{"compound": "orthorhombic Li7N2Br", "space_group": "Cmmm", "method": "r²SCAN", "volume per atom [Å^3/atom]": 13}
{"compound": "tetragonal Cs3TiF7", "space_group": "P4/mbm", "method": "r²SCAN", "K/G": 2.39, "longitudinal acoustic velocity [km/s]": 3.04, "transverse speed of sound [km/s]": 1.58, "Debye-averaged speed of sound [km/s]": 1.77, "θD [K]": 193, "minimum lattice thermal conductivity κ_min [W/m·K]": 0.46}
{"compound": "elpasolite Cs2NaErF6", "method": "r²SCAN", "remark": "4f levels left out", "pressure derivative of the band gap [meV/GPa]": 165, "theoretical band gap volume deformation potential [eV]": -6.43, "theoretical derivative of the smallest direct gap with respect to ln V [eV]": -6.55, "modulus of hydrostatic compression [GPa]": 38.8}
{"compound": "tetragonal La2RhIr4Ge3", "space_group": "P-4m2", "method": "r²SCAN", "electronic DOS at the Fermi energy [per eV per atom]": 0.45}
{"compound": "monoclinic AgMn3O8", "space_group": "C2/m", "method": "r2SCAN+U", "elastic modulus c44 [GPa]": 15.8, "elastic modulus c55 [GPa]": 47.4, "elastic modulus c66 [GPa]": 37.7, "elastic modulus c15 [GPa]": 26.0, "elastic modulus c25 [GPa]": 10.5, "elastic modulus c35 [GPa]": 9.7}
{"compound": "monoclinic PuGeF7", "space_group": "P2_1", "method": "r2SCAN+U", "enthalpy of formation [eV atom⁻¹]": -3.4}
{"compound": "orthorhombic NaBi3O4At2", "space_group": "Amm2", "method": "r²SCAN", "nearest-neighbour Bi–O distance [Å]": 2.24, "nearest-neighbour Na–O distance [Å]": 2.39, "nearest-neighbour Bi–At distance [Å]": 3.63, "nearest-neighbour Na–At distance [Å]": 3.63}
{"compound": "trigonal CsTmMo2O8", "space_group": "P-3m1", "method": "r²SCAN", "enthalpy of formation [eV atom⁻¹]": -2.6}
{"compound": "La2RhGa7", "space_group": "P-4m2", "method": "r²SCAN", "electric field gradient Vzz at La [×10²¹ V/m²]": -3.91, "(Vxx − Vyy)/Vzz at the La site": 0.20, "abs(CQ) for La [MHz]": 19.5, "highest pure quadrupole resonance frequency of lanthanum [MHz]": 4.16, "electric field gradient Vzz at Rh [×10²¹ V/m²]": -3.32, "(Vxx − Vyy)/Vzz at the Rh site": 0.00}
{"compound": "triclinic Na2CuHgF8", "space_group": "P-1", "method": "r2SCAN+SOC", "local orbital moment on Hg with [1 0.22 −0.60] as the spin quantisation axis [Bohr magnetons]": 0.068, "local orbital moment on Hg with [−0.94 1 −0.26] as the spin quantisation axis [Bohr magnetons]": 0.065}
{"compound": "triclinic C22H24N4O4Zn", "space_group": "P-1", "method": "r2SCAN+rVV10 shifted to the HSE06 gap", "refractive index at 589 nm in a direction 44° from the b axis": 1.63, "index of refraction at 589 nm for light polarized 30° from the c-axis": 1.89, "n (λ = 589 nm, E at 41° to a)": 2.08}
{"compound": "cubic KB6", "space_group": "Pm-3m", "method": "r²SCAN", "elastic modulus c11 [GPa]": 363, "elastic modulus c12 [GPa]": 27.1, "elastic modulus c44 [GPa]": 86.4}
{"compound": "Zr4FeAu", "space_group": "P4/mcc", "method": "r²SCAN", "bulk modulus K [GPa]": 110}
{"compound": "tetragonal ordered Ba0.25Ca0.75Au", "space_group": "P4/mmm", "method": "r²SCAN", "imaginary part of the interband dielectric function at 3 eV": 8.7, "imaginary part of the interband dielectric function at 5 eV": 5.2}
{"compound": "rhombohedral Bi3CmO6", "space_group": "R3", "method": "r2SCAN shifted to the HSE06 gap", "photon energy hν at the 1 per micron onset of direct absorption [eV]": 3.60, "theoretical absorption onset energy minus bandgap [eV]": 0.28, "photon energy hν at the 10 per micron onset of direct absorption [eV]": 3.72, "direct contribution to the absorption coefficient at 589 nm [per μm]": 0.00, "ideal solar cell efficiency for a 0.5 μm thick absorber with direct absorption only [%]": 0.9}
{"compound": "monoclinic Hf2Ti3Si4", "space_group": "P2_1/c", "method": "r²SCAN", "unscreened Drude plasma energy [eV]": 3.00, "minimum Drude plasma frequency over polarization directions [eV]": 2.66, "energy of the lowest-lying plasmon [eV]": 18.63, "total solar absorptance of an opaque surface [%]": 48, "light transmittance τv of a 10 nm layer [%]": 25, "spectral extent of optical hyperbolicity [eV]": 0.00}